Relaxed structures from a DFT study of Ni substituting for Cu at the Σ5 (310)[001] symmetric tilt grain boundary in θ-CuAl2

They can include metastable forms and reference structures, such as a clean host or a free molecule. Learned potentials proposed many of the starting structures, and made any amorphous part.

A periodic cell (Al112Cu55Ni), relaxed in r2SCAN with the first 28 atoms held:
168
Lattice="9.5995 0 0 -2.3999 9.4891 0 0 0 26.7024" pbc="T T T"
Cu 1.197 1.057 0
Cu 3.603 1.057 0
Cu 5.996 1.057 0
Cu 8.403 1.057 0
Al 0 3.394 0
Al 4.8 3.394 0
Al 2.4 5.23 0
Al 7.2 5.23 0
Al 0 6.384 0
Al 4.8 6.384 0
Al 2.4 8.301 0
Al 7.2 8.301 0
Al 0 8.804 1.514
Al 4.8 8.804 1.514
Al 2.4 2.554 1.641
Al 7.2 2.554 1.641
Cu -1.173 4.744 1.987
Cu 1.174 4.744 1.987
Cu 3.627 4.744 1.987
Cu 5.973 4.744 1.987
Cu -1.173 4.744 24.716
Cu 1.174 4.744 24.716
Cu 3.627 4.744 24.716
Cu 5.973 4.744 24.716
Al 2.4 2.554 25.062
Al 7.2 2.554 25.062
Al 0 8.804 25.188
Al 4.8 8.804 25.188
Al 0.001 0.729 2.247
Al 4.801 0.728 2.247
Al 2.4 6.948 2.277
Al 7.198 6.948 2.276
Al -0.003 3.116 3.522
Al 4.796 3.115 3.521
Al -0.002 6.301 3.622
Al 4.797 6.299 3.622
Cu -1.198 8.561 3.791
Cu 1.194 8.561 3.795
Cu 3.602 8.561 3.794
Cu 5.992 8.561 3.796
Al 2.399 1.308 4.08
Al 7.198 1.308 4.081
Al 2.399 4.497 4.219
Al 7.198 4.497 4.219
Al 2.39 6.934 5.392
Al 7.188 6.933 5.388
Al -0.005 0.592 5.469
Al 4.794 0.594 5.468
Cu 1.194 2.83 5.74
Cu 3.591 2.829 5.737
Cu 5.994 2.832 5.738
Cu 8.392 2.828 5.737
Al -0.01 5.078 6.008
Al 4.785 5.077 6.012
Al -0.01 8.279 6.059
Al 4.788 8.28 6.062
Al 2.388 1.195 7.298
Al 7.18 1.196 7.301
Al 2.386 4.401 7.36
Al 7.185 4.407 7.354
Cu 1.186 6.647 7.64
Cu 5.975 6.641 7.634
Cu -1.216 6.652 7.623
Cu 3.581 6.653 7.629
Al 2.38 8.889 7.89
Al 7.179 8.885 7.89
Al -0.015 2.547 7.975
Al 4.785 2.557 7.975
Al -0.024 4.986 9.144
Al 4.747 4.983 9.192
Al -0.021 8.174 9.281
Al 4.774 8.178 9.281
Cu 1.187 0.93 9.555
Cu 3.575 0.921 9.557
Cu 5.974 0.934 9.57
Cu 8.369 0.916 9.559
Al 7.179 3.177 9.736
Al 2.402 3.204 9.775
Al 7.186 6.369 9.838
Al 2.403 6.328 9.879
Al -0.03 2.52 11.065
Al 4.753 2.578 11.101
Al 2.372 8.751 11.098
Al 7.167 8.756 11.103
Cu 1.183 4.728 11.382
Ni 3.55 4.721 11.373
Cu 6.025 4.742 11.361
Cu 8.354 4.73 11.38
Al -0.038 6.923 11.714
Al 4.714 6.888 11.701
Al 2.374 0.645 11.82
Al 7.167 0.686 11.835
Al 2.447 3.119 13.167
Al 4.766 1.161 13.335
Al 4.755 4.412 13.335
Al 2.374 6.067 13.297
Cu 1.172 8.405 13.346
Cu 3.563 8.428 13.349
Cu 5.963 8.419 13.335
Al -0.035 1.179 13.353
Al 7.096 3.113 13.362
Al -0.032 4.128 13.361
Al 7.184 6.095 13.352
Cu -1.238 8.427 13.352
Al 2.372 0.71 14.841
Al 7.16 0.682 14.859
Al -0.028 6.92 14.98
Al 4.761 6.938 14.99
Cu 1.196 4.74 15.32
Cu 5.993 4.739 15.34
Cu 8.343 4.739 15.326
Cu 3.536 4.741 15.351
Al -0.033 2.534 15.642
Al 4.763 2.54 15.586
Al 2.359 8.761 15.59
Al 7.163 8.758 15.589
Al 2.368 6.368 16.866
Al 7.171 6.365 16.866
Al 2.367 3.188 16.971
Al 7.162 3.181 16.963
Cu 1.175 0.921 17.132
Cu 3.563 0.93 17.128
Cu 5.968 0.926 17.132
Cu 8.36 0.92 17.136
Al -0.029 8.179 17.419
Al 4.769 8.18 17.427
Al -0.031 4.989 17.558
Al 4.769 4.991 17.57
Al -0.019 2.55 18.725
Al 4.779 2.552 18.725
Al 2.366 8.896 18.809
Al 7.171 8.894 18.812
Cu -1.223 6.659 19.082
Cu 1.173 6.655 19.078
Cu 3.575 6.663 19.087
Cu 5.974 6.656 19.082
Al 7.183 4.41 19.346
Al 2.379 1.201 19.396
Al 7.176 1.2 19.398
Al 2.385 4.412 19.352
Al -0.014 8.29 20.645
Al 4.787 8.291 20.647
Al -0.019 5.079 20.697
Al 4.781 5.078 20.696
Cu 1.191 2.834 20.963
Cu 3.589 2.829 20.964
Cu 5.991 2.834 20.964
Cu 8.389 2.829 20.962
Al -0.005 0.596 21.234
Al 4.794 0.595 21.233
Al 2.383 6.937 21.321
Al 7.185 6.935 21.32
Al 2.397 4.498 22.484
Al 7.197 4.498 22.483
Al 2.393 1.309 22.622
Al 7.193 1.309 22.62
Cu -1.198 8.563 22.91
Cu 1.193 8.565 22.911
Cu 3.602 8.563 22.91
Cu 5.992 8.565 22.912
Al 0 6.303 23.081
Al 4.8 6.303 23.081
Al -0.004 3.119 23.179
Al 4.796 3.119 23.179
Al 2.398 6.949 24.427
Al 7.198 6.949 24.428
Al 0.002 0.729 24.456
Al 4.801 0.728 24.456

A periodic cell (Al112Cu55Ni), relaxed in r2SCAN with the first 28 atoms held:
168
Lattice="9.5995 0 0 -2.3999 9.4891 0 0 0 26.7024" pbc="T T T"
Cu 1.197 1.057 0
Cu 3.603 1.057 0
Cu 5.996 1.057 0
Cu 8.403 1.057 0
Al 0 3.394 0
Al 4.8 3.394 0
Al 2.4 5.23 0
Al 7.2 5.23 0
Al 0 6.384 0
Al 4.8 6.384 0
Al 2.4 8.301 0
Al 7.2 8.301 0
Al 0 8.804 1.514
Al 4.8 8.804 1.514
Al 2.4 2.554 1.641
Al 7.2 2.554 1.641
Cu -1.173 4.744 1.987
Cu 1.174 4.744 1.987
Cu 3.627 4.744 1.987
Cu 5.973 4.744 1.987
Cu -1.173 4.744 24.716
Cu 1.174 4.744 24.716
Cu 3.627 4.744 24.716
Cu 5.973 4.744 24.716
Al 2.4 2.554 25.062
Al 7.2 2.554 25.062
Al 0 8.804 25.188
Al 4.8 8.804 25.188
Al 0.001 0.731 2.247
Al 4.8 0.73 2.247
Al 2.399 6.948 2.276
Al 7.199 6.949 2.276
Al -0.005 3.116 3.523
Al 4.795 3.116 3.523
Al -0.003 6.301 3.621
Al 4.797 6.302 3.621
Cu -1.199 8.563 3.792
Cu 1.192 8.563 3.792
Cu 3.601 8.563 3.793
Cu 5.992 8.564 3.792
Al 2.397 1.31 4.081
Al 7.197 1.31 4.081
Al 2.397 4.496 4.219
Al 7.197 4.495 4.218
Al 2.387 6.935 5.383
Al 7.186 6.935 5.382
Al -0.007 0.593 5.468
Al 4.792 0.594 5.469
Cu 1.192 2.83 5.741
Cu 3.589 2.829 5.739
Cu 5.992 2.829 5.74
Cu 8.389 2.828 5.741
Al -0.015 5.076 6.007
Al 4.785 5.077 6.006
Al -0.013 8.288 6.056
Al 4.787 8.288 6.057
Al 2.381 1.197 7.307
Al 7.184 1.198 7.31
Al 2.383 4.407 7.357
Al 7.183 4.408 7.354
Cu -1.221 6.657 7.618
Cu 1.177 6.655 7.62
Cu 3.58 6.656 7.623
Cu 5.976 6.654 7.62
Al 2.379 8.892 7.894
Al 7.173 8.892 7.895
Al -0.019 2.545 7.982
Al 4.782 2.546 7.978
Al -0.024 4.987 9.137
Al 4.776 4.987 9.141
Al -0.03 8.176 9.279
Al 4.772 8.168 9.291
Cu 1.172 0.911 9.578
Cu 3.567 0.923 9.565
Cu 5.984 0.92 9.577
Cu 8.371 0.92 9.575
Al 2.374 3.181 9.743
Al 7.179 3.179 9.74
Al 2.376 6.374 9.837
Al 7.177 6.367 9.832
Al -0.025 2.535 11.105
Al 4.77 2.54 11.074
Al 2.366 8.763 11.109
Al 7.149 8.733 11.153
Cu 1.209 4.738 11.364
Cu 6.004 4.733 11.372
Cu 8.346 4.745 11.362
Cu 3.559 4.766 11.369
Al -0.012 6.931 11.717
Al 2.373 0.695 11.842
Al 4.838 6.959 11.765
Al 7.193 0.63 11.866
Al -0.056 1.141 13.354
Al 4.776 1.193 13.355
Al 2.345 3.109 13.356
Al 7.199 3.111 13.359
Al 4.771 4.215 13.354
Al -0.029 4.323 13.354
Al 2.382 6.095 13.352
Al 7.151 6.156 13.351
Cu -1.21 8.429 13.353
Cu 1.179 8.439 13.352
Cu 3.555 8.423 13.353
Ni 5.983 8.45 13.353
Al 7.191 0.627 14.841
Al 2.371 0.692 14.865
Al 4.835 6.959 14.941
Al -0.014 6.931 14.99
Cu 1.206 4.739 15.343
Cu 6.001 4.735 15.335
Cu 8.343 4.749 15.343
Cu 3.556 4.77 15.336
Al -0.028 2.538 15.602
Al 4.767 2.543 15.633
Al 7.145 8.735 15.555
Al 2.362 8.765 15.598
Al 2.373 6.373 16.87
Al 7.174 6.365 16.876
Al 2.369 3.182 16.965
Al 7.173 3.18 16.968
Cu 1.168 0.912 17.126
Cu 3.563 0.924 17.141
Cu 5.98 0.921 17.126
Cu 8.366 0.921 17.131
Al -0.029 8.178 17.427
Al 4.772 8.17 17.417
Al -0.028 4.988 17.57
Al 4.772 4.989 17.566
Al -0.021 2.546 18.722
Al 4.78 2.548 18.726
Al 2.374 8.892 18.812
Al 7.168 8.892 18.81
Cu -1.223 6.659 19.088
Cu 1.174 6.654 19.087
Cu 3.577 6.658 19.083
Cu 5.973 6.654 19.087
Al 2.383 4.408 19.348
Al 2.377 1.197 19.398
Al 7.18 1.198 19.395
Al 7.184 4.409 19.35
Al -0.013 8.289 20.648
Al 4.787 8.289 20.647
Al -0.02 5.076 20.698
Al 4.78 5.076 20.699
Cu 1.19 2.832 20.962
Cu 3.588 2.828 20.964
Cu 5.99 2.831 20.963
Cu 8.388 2.827 20.962
Al -0.006 0.594 21.235
Al 4.794 0.595 21.234
Al 2.386 6.934 21.322
Al 7.184 6.934 21.324
Al 2.398 4.496 22.484
Al 7.197 4.495 22.484
Al 2.392 1.308 22.621
Al 7.192 1.308 22.622
Cu -1.198 8.563 22.91
Cu 1.193 8.564 22.913
Cu 3.602 8.562 22.91
Cu 5.992 8.564 22.914
Al 0 6.302 23.081
Al 4.8 6.303 23.081
Al -0.005 3.119 23.179
Al 4.795 3.118 23.179
Al 2.399 6.948 24.428
Al 7.199 6.948 24.428
Al 0.002 0.729 24.456
Al 4.801 0.728 24.456

A slab (Al112Cu55Ni), relaxed in r2SCAN with the first 28 atoms held:
168
Lattice="9.5995 0 0 -2.3999 9.4891 0 0 0 38.23" pbc="T T F"
Cu -1.171 4.779 16.171
Cu 1.175 4.779 16.171
Cu 3.628 4.779 16.171
Cu 5.974 4.779 16.171
Al 2.402 2.585 16.505
Al 7.201 2.585 16.505
Al 0.002 8.845 16.641
Al 4.801 8.845 16.641
Al 0.002 6.408 18.136
Al 4.801 6.408 18.136
Cu 1.198 1.093 18.152
Cu 3.605 1.093 18.152
Cu 5.998 1.093 18.152
Cu 8.405 1.093 18.152
Al 0.002 3.423 18.158
Al 4.801 3.423 18.158
Al 2.402 5.254 18.166
Al 7.201 5.254 18.166
Al 2.402 8.339 18.163
Al 7.201 8.339 18.163
Al 0.002 8.835 19.67
Al 4.801 8.835 19.67
Al 2.402 2.576 19.808
Al 7.201 2.576 19.808
Cu -1.171 4.767 20.154
Cu 1.176 4.767 20.154
Cu 3.628 4.767 20.154
Cu 5.975 4.767 20.154
Al 2.412 0.142 6.518
Al 7.212 0.141 6.518
Al 0.011 6.916 6.59
Al 4.811 6.916 6.59
Cu -1.177 4.748 6.792
Cu 1.203 4.749 6.789
Cu 3.623 4.748 6.792
Cu 6.003 4.749 6.789
Al 2.414 8.762 7.14
Al 7.214 8.762 7.14
Al 0.012 2.617 7.183
Al 4.812 2.617 7.183
Al 2.41 3.214 8.347
Al 7.21 3.214 8.347
Al 2.414 6.342 8.287
Al 7.214 6.342 8.287
Cu 1.215 0.979 8.628
Cu 3.605 0.978 8.628
Cu 6.015 0.979 8.628
Cu 8.405 0.978 8.628
Al 0.018 5.065 9.021
Al 4.817 5.065 9.021
Al 0.012 8.247 8.976
Al 4.812 8.247 8.976
Al 0.005 2.603 10.167
Al 4.805 2.604 10.166
Al 2.411 8.93 10.276
Al 7.211 8.93 10.276
Cu -1.189 6.697 10.547
Cu 1.218 6.698 10.547
Cu 3.611 6.697 10.547
Cu 6.017 6.697 10.547
Al 2.412 4.451 10.759
Al 7.212 4.451 10.758
Al 2.407 1.225 10.881
Al 7.206 1.225 10.88
Al 0.008 5.128 12.143
Al 4.808 5.127 12.143
Al 0.009 8.323 12.115
Al 4.809 8.323 12.115
Cu 1.206 2.885 12.4
Cu 3.603 2.886 12.404
Cu 6.006 2.885 12.4
Cu 8.402 2.886 12.403
Al 0.004 0.637 12.688
Al 4.804 0.637 12.688
Al 2.412 6.974 12.778
Al 7.212 6.974 12.778
Al 2.4 4.54 13.942
Al 7.2 4.54 13.943
Al 2.403 1.35 14.064
Al 7.203 1.35 14.064
Cu -1.193 8.602 14.37
Cu 1.201 8.6 14.368
Cu 3.607 8.602 14.369
Cu 6.001 8.6 14.368
Al 0.003 6.339 14.54
Al 4.802 6.339 14.54
Al 0.003 3.155 14.627
Al 4.803 3.156 14.627
Al -0.001 0.77 15.909
Al 4.8 0.771 15.909
Al 2.401 6.984 15.893
Al 7.201 6.984 15.893
Al 0.001 0.748 20.407
Al 4.802 0.747 20.407
Al 2.401 6.972 20.435
Al 7.2 6.972 20.434
Al 0.007 3.139 21.677
Al 4.806 3.139 21.676
Al 0.001 6.321 21.792
Al 4.801 6.321 21.789
Cu -1.193 8.582 21.953
Cu 1.2 8.58 21.959
Cu 3.607 8.582 21.955
Cu 5.999 8.58 21.96
Al 2.404 1.327 22.244
Al 7.204 1.327 22.244
Al 2.403 4.533 22.381
Al 7.202 4.532 22.381
Al 0.007 0.616 23.632
Al 4.806 0.618 23.63
Al 2.41 6.956 23.568
Al 7.21 6.953 23.568
Cu 1.208 2.861 23.896
Cu 3.605 2.863 23.89
Cu 6.008 2.862 23.895
Cu 8.405 2.862 23.89
Al 0.009 5.111 24.184
Al 4.807 5.111 24.182
Al 0.005 8.295 24.218
Al 4.804 8.296 24.219
Al 2.409 1.216 25.432
Al 7.207 1.218 25.434
Al 2.409 4.426 25.532
Al 7.209 4.429 25.532
Cu -1.187 6.677 25.813
Cu 1.215 6.674 25.824
Cu 3.612 6.678 25.81
Cu 6.005 6.667 25.816
Al 0.006 2.602 26.124
Al 4.806 2.605 26.12
Al 2.408 8.916 26.052
Al 7.208 8.914 26.053
Al 0.007 5.015 27.336
Al 4.785 5.01 27.373
Al 0.011 8.23 27.457
Al 4.811 8.233 27.452
Cu 1.217 0.99 27.672
Cu 3.603 0.976 27.665
Cu 6.008 0.988 27.678
Cu 8.403 0.975 27.669
Al 7.217 3.208 27.931
Al 2.427 3.243 27.959
Al 7.218 6.376 28.043
Al 2.436 6.342 28.069
Al 0.003 2.512 29.25
Al 4.786 2.573 29.224
Al 2.402 8.829 29.175
Al 7.204 8.832 29.182
Cu -1.185 4.736 29.593
Cu 1.186 4.741 29.582
Ni 3.613 4.746 29.562
Cu 6.024 4.745 29.562
Al 4.781 6.927 29.845
Al 2.399 0.616 29.934
Al 7.192 0.635 29.93
Al -0.003 6.97 29.872
Al 2.449 3.075 31.001
Al 2.428 6.341 31.003
Al 7.198 6.365 31.04
Al 7.203 3.062 31.108
Cu -1.222 8.509 31.414
Cu 1.213 8.491 31.412
Cu 3.577 8.523 31.398
Cu 5.99 8.483 31.392
Al -0.047 1.168 31.628
Al 4.745 1.221 31.602
Al 4.806 3.997 31.637
Al 0.031 3.874 31.708

A slab (Al112Cu55Ni), relaxed in r2SCAN with the first 28 atoms held:
168
Lattice="9.5995 0 0 -2.3999 9.4891 0 0 0 38.23" pbc="T T F"
Cu -1.171 4.779 16.171
Cu 1.175 4.779 16.171
Cu 3.628 4.779 16.171
Cu 5.974 4.779 16.171
Al 2.402 2.585 16.505
Al 7.201 2.585 16.505
Al 0.002 8.845 16.641
Al 4.801 8.845 16.641
Al 0.002 6.408 18.136
Al 4.801 6.408 18.136
Cu 1.198 1.093 18.152
Cu 3.605 1.093 18.152
Cu 5.998 1.093 18.152
Cu 8.405 1.093 18.152
Al 0.002 3.423 18.158
Al 4.801 3.423 18.158
Al 2.402 5.254 18.166
Al 7.201 5.254 18.166
Al 2.402 8.339 18.163
Al 7.201 8.339 18.163
Al 0.002 8.835 19.67
Al 4.801 8.835 19.67
Al 2.402 2.576 19.808
Al 7.201 2.576 19.808
Cu -1.171 4.767 20.154
Cu 1.176 4.767 20.154
Cu 3.628 4.767 20.154
Cu 5.975 4.767 20.154
Al 7.213 0.09 6.517
Al 2.409 0.166 6.52
Al 0.007 6.924 6.587
Al 4.702 6.87 6.601
Cu -1.16 4.751 6.795
Cu 1.225 4.755 6.777
Cu 6.021 4.762 6.784
Ni 3.642 4.754 6.944
Al 2.399 8.765 7.145
Al 7.223 8.757 7.14
Al 0.029 2.621 7.181
Al 4.784 2.66 7.192
Al 7.219 3.208 8.332
Al 2.424 6.331 8.287
Al 7.219 6.342 8.292
Al 2.422 3.235 8.36
Cu 1.221 0.988 8.632
Cu 3.608 0.973 8.638
Cu 6.015 0.989 8.606
Cu 8.408 0.972 8.618
Al 4.797 5.049 9.015
Al 0.02 5.071 9.021
Al 0.014 8.245 8.976
Al 4.814 8.246 8.976
Al 0.011 2.607 10.16
Al 4.81 2.591 10.179
Al 2.417 8.929 10.274
Al 7.213 8.928 10.273
Cu -1.188 6.698 10.55
Cu 1.222 6.694 10.545
Cu 6.015 6.69 10.539
Cu 3.614 6.701 10.558
Al 7.212 4.448 10.745
Al 2.41 4.454 10.785
Al 2.407 1.226 10.884
Al 7.209 1.221 10.871
Al 0.006 5.129 12.146
Al 4.814 5.126 12.142
Al 0.008 8.322 12.114
Al 4.809 8.324 12.113
Cu 1.206 2.882 12.403
Cu 3.606 2.882 12.416
Cu 6.01 2.883 12.399
Cu 8.405 2.885 12.396
Al 0.006 0.635 12.685
Al 4.806 0.638 12.687
Al 2.412 6.975 12.779
Al 7.211 6.974 12.774
Al 2.401 4.539 13.943
Al 7.201 4.538 13.942
Al 2.402 1.347 14.068
Al 7.206 1.351 14.064
Cu -1.193 8.6 14.371
Cu 1.202 8.599 14.365
Cu 3.607 8.603 14.371
Cu 6.001 8.599 14.363
Al 0.003 6.338 14.541
Al 4.803 6.339 14.541
Al 0.003 3.155 14.627
Al 4.807 3.152 14.631
Al 0 0.769 15.908
Al 4.8 0.768 15.91
Al 2.402 6.983 15.893
Al 7.201 6.983 15.893
Al 0.001 0.749 20.407
Al 4.801 0.748 20.407
Al 2.4 6.972 20.435
Al 7.199 6.972 20.434
Al 0.004 3.139 21.677
Al 4.804 3.139 21.677
Al 0.001 6.321 21.791
Al 4.801 6.321 21.791
Cu -1.194 8.581 21.953
Cu 1.199 8.581 21.958
Cu 3.606 8.582 21.954
Cu 5.998 8.581 21.958
Al 2.403 1.327 22.244
Al 7.203 1.328 22.244
Al 2.401 4.531 22.381
Al 7.2 4.531 22.381
Al 0.005 0.617 23.631
Al 4.804 0.617 23.631
Al 2.407 6.956 23.565
Al 7.207 6.956 23.565
Cu 1.206 2.861 23.894
Cu 3.603 2.863 23.892
Cu 6.006 2.861 23.895
Cu 8.402 2.863 23.893
Al 0.004 5.109 24.183
Al 4.804 5.108 24.183
Al 0.003 8.298 24.217
Al 4.802 8.299 24.217
Al 2.408 1.219 25.433
Al 7.208 1.219 25.433
Al 2.406 4.426 25.535
Al 7.206 4.426 25.535
Cu -1.191 6.676 25.813
Cu 1.207 6.676 25.809
Cu 3.609 6.676 25.813
Cu 6.006 6.675 25.809
Al 0.007 2.604 26.124
Al 4.806 2.603 26.123
Al 2.408 8.915 26.051
Al 7.208 8.915 26.051
Al 0.009 5.014 27.339
Al 4.809 5.014 27.339
Al 0.012 8.23 27.452
Al 4.811 8.23 27.451
Cu 1.214 0.978 27.672
Cu 3.605 0.978 27.67
Cu 6.014 0.978 27.672
Cu 8.405 0.978 27.67
Al 2.406 3.212 27.943
Al 7.206 3.212 27.943
Al 2.406 6.377 28.047
Al 7.206 6.377 28.047
Al 0.006 2.528 29.245
Al 4.806 2.528 29.245
Al 2.412 8.837 29.191
Al 7.211 8.837 29.191
Cu -1.188 4.749 29.589
Cu 1.202 4.748 29.587
Cu 3.612 4.749 29.589
Cu 6.002 4.748 29.587
Al 2.409 0.631 29.932
Al 7.209 0.631 29.932
Al 0.005 6.982 29.866
Al 4.805 6.982 29.866
Al 2.405 6.386 31.032
Al 7.205 6.386 31.032
Al 2.411 3.052 31.089
Al 7.211 3.052 31.089
Cu -1.204 8.52 31.421
Cu 1.217 8.519 31.419
Cu 3.596 8.52 31.421
Cu 6.017 8.519 31.419
Al 0.004 1.198 31.63
Al 4.803 1.198 31.63
Al 0.013 3.916 31.704
Al 4.812 3.916 31.704
